[r2SCAN on r2SCAN+rVV10 geometries] amorphous WO3, reaction W-O + HCl → W-Cl + H-O of one molecule with one W-O bond, at one 1.69 Å bond picked as typical, with the attacked W bonded to 5 O, and the leaving O to 1 W (remark: the same calculation in r2SCAN+rVV10 missed its lab check on reaction energies; a learned potential made the glass; its cells are open ones, with large voids; the search is unsure in glasses with a metal; the attacked bond doesn't fully break): overall reaction energy from the free gas molecule and guest-free glass to the product (negative if downhill) = 0.07 eV